First-principles data

| formula | space group | case | method | remark | result |
|---|---|---|---|---|---|
| orthorhombic Hf0.5Zr0.5O2(100) on amorphous SiO2 | - | O atom (bonded to 1 Si at 1.69 Å, 1 Zr at 2.09 Å and 1 Hf at 2.10 Å; 0.1 Å into the orthorhombic Hf0.5Zr0.5O2 from the interface) in a stack | HSE06 ΔSCF | atoms' shifts narrowly missed their lab check; one small model of the interface; the alloy is an ordered stand-in | O 1s binding energy minus its mean value inside the orthorhombic Hf0.5Zr0.5O2 0.73 eV |
| monoclinic Hf0.5Zr0.5O2, space group P21/c, with Al on 12.5% and W on 6.25% of cation sites | - | stress-free, one quasi-random Hf13Zr13Al4W2O64 cell | DFT (LDA) | not checked against measurements | short lattice constant of the pseudocubic cell 5.022 Å; second-longest pseudocubic lattice parameter 5.072 Å; longest pseudocubic lattice constant 5.235 Å |
| hydroxylated monoclinic ZrO2(-111) with 4.5 bridging OH nm⁻² | - | reaction O-H* + Ru(tmm)(CO)3 → O-Ru(CO)3(tmm·H)* (Ru(tmm)(CO)3 = tricarbonyl(trimethylenemethane)ruthenium) at a full inhibitor layer of acetic acid (bound by AcOH + OH* → C2H3O2* + H2O; 4.5 per nm²), less one molecule per cell,, 1.33 nm² cell | r2SCAN+rVV10 | not checked against measurements | ΔE_TS (vs. separated reactants) 1.08 eV; transition-state energy relative to the adsorbed state 1.99 eV; ΔE_TS = E_TS(with inhibitor) − E_TS(without inhibitor), best site on each surface 0.85 eV; energy of the adsorbed products relative to the separated reactants 0.14 eV |
| Si(100)-(2×1), with one H on each dimer atom versus methylated amorphous SiO2 (a model of SiOCH), with 2.8 Si-CH3 and 1.4 OH per nm² | - | initial uptake of tricarbonyl(2,3-dimethylbutadiene)ruthenium with no inhibitor, precursor at 10 Pa | transition-state theory on r2SCAN+rVV10 (no better than guessing on published processes) | this method missed its lab check on sticking probabilities; first steps on ideal surfaces, not a film's selectivity; one patch of a glass that a learned potential made; the slab may have a lower form; this approach missed its lab check on selectivity; uptake on SiOCH may be too low | decadic logarithm of the rate of uptake on H-terminated Si normalised to that on SiOCH (150 °C) -3.9 |
| reaction Ru(C2H5)Cp(CO)2* → Ru(C2H4)Cp(CO)2* + H* on Ru(0001) | - | - | r2SCAN+rVV10//rev-vdW-DF2 | this method puts whole depositions too far uphill | ΔE_rxn (species adsorbed separately) -1.67 eV |
| gaseous PtBr(CO) | - | name: bromo(carbonyl)platinum | ωB97X-D3(BJ) | - | d(Pt–Br) 2.380 Å; d(Pt–C) 1.879 Å; Br–Pt–C interatomic angle 180 ° |
| amorphous InGaZnO_x (In/Ga/Zn molar ratio 1/3/2) | - | Ga atom (bonded to 4 O; 3.27 Å from the defect) at an O vacancy (charge 0; the missing O was bonded to 2 In and 1 Ga; nearest metals In at 1.6 Å, Ga at 1.9 Å, In at 2.0 Å, Ga at 3.2 Å and Ga at 3.2 Å) | HSE06 on r2SCAN geometries | such values missed their lab check; a learned potential made the glass | ⁷¹Ga quadrupole coupling constant (C_Q) 21.6 MHz |
| monoclinic ZrHfO4 | Pc | N(O) defect, polar orthorhombic phase, Hf and Zr in alternate (001) planes, charge +2, spin 1/2, on the O site with 2 Hf and 1 Zr at a mean 2.11 Å, about C1 symmetry, nucleus: Zr with 6 O at 2.05 to 2.23 Å and 1 N at 2.22 Å, 2.22 Å from the atom with the most spin | PBEsol on HSE06 geometries | the isotropic part lacks core polarization | ⁹¹Zr dipolar hyperfine term T (A∥ = a_iso + 2T) -0.29 MHz |
| tetragonal (P42/nmc) Hf0.5Zr0.5O2 with Pb on 9.38% of the cation sites and compensating vacancies on 4.69% of the O sites | - | stress-free, one quasi-random Zr15Hf14Pb3O61 cell | r2SCAN+rVV10 | the tetragonal cell is distorted, and is tetragonal only on average | density ρ 8.297 g/cm^3; effective infrared-active mode frequency 265 1/cm |
| (001)-oriented Si with an otherwise H-saturated 2×1 surface reconstruction | - | reaction SnH2* → Sn* + H2(g) (elimination from an adsorbed fragment; the group's H leaves with one of its own H atoms) bridging neighbouring atoms of two dimers in one row (Si and Si), 2.36 nm² cell | rev-vdW-DF2//r2SCAN+rVV10 | not checked against measurements | ΔE_rxn (to separated products) 0.03 eV; reaction energy (to the adsorbed products, before desorption) 0.34 eV |
| low-density a-InGaZnO4 (ρ = 4.75 g/cm³) | - | O atom (of a hydroxyl; neighbours In at 2.06 Å (which has 4 O), In at 2.30 Å (5 O); H at 0.968 Å; 0.97 Å from the defect) at interstitial H (charge +1; as a hydroxyl; nearest metals In at 2.6 Å, In at 2.6 Å, Zn at 3.7 Å, Zn at 3.7 Å and Zn at 3.8 Å) | r2SCAN with a full core hole | such values missed their lab check; a learned potential made the glass | O K-edge NEXAFS onset shift referenced to the same atom without the defect 1.80 eV; shift of the intensity-weighted mean energy of the O K-edge absorption vs. the same atom with the defect absent 0.82 eV |
| wurtzite BeO | P63mc | B(Be) defect, charge -1, B relaxed off the site, no free-carrier scattering, 1e20 defects/cm³, averaged over directions | r2SCAN + T-matrix and Boltzmann transport | this method missed its lab check on dopants that give free carriers; the defect's scattering is probably a little low | relative reduction in κ_ph (300 K) 62 %; 1/κ_defective − 1/κ_pristine at room temperature 4.6 m K/kW |
| gas-phase activation of HCl by Rh(Me-amd)(CO)2 to give the oxidative addition product RhH(Me-amd)Cl(CO)2 | - | Me-amd: N,N'-dimethylacetamidinate | ωB97M-V//ωB97X-D3(BJ) | this method missed its lab check on activation energies | ΔH‡(298 K) relative to separated reactants on the singlet surface 67.6 kJ/mol |
| cubic CoSi | P213 | freestanding 1.75 nm (100) film, 32 atomic layers, both faces Co/Si-terminated and cut 0.87 Å above the next Co/Si layer, 300 K, current along the more conductive in-plane <100> axis | RPBE on rescaled r2SCAN geometries | not checked against measurements; functionals differ widely on its moments | ballistic conductance divided by width (G_b/W) 5.06 G₀/nm; ballistic electrical conductance divided by cross-section area 0.220 ×10¹⁵ S/m²; ballistic conductance per unit area relative to bulk 2.92; fraction of bulk conductivity at the same constant scattering time 2.57; percentage of ballistic conductance carried by majority-spin electrons 59 % |
| Pca2_1 HfO2:(La,Y) with 6.25% La and 6.25% Y on the cation sublattice and 3.12% charge-compensating V_O on the O sublattice | - | stress-free, one quasi-random Hf28La2Y2O62 cell, uniform polarization reversal with oxygen crossing the cation planes, through Pbcm | r2SCAN+rVV10 | this method missed its lab check; real films switch at far lower fields | E_c,int from the path's maximum slope, forward direction 27.5 MV/cm; ideal coercive field from the steepest point of the switching energy profile, backward 17.1 MV/cm |
| clean W(110) surface | - | - | RPBE on r2SCAN+rVV10 geometries | - | work function 4.68 eV |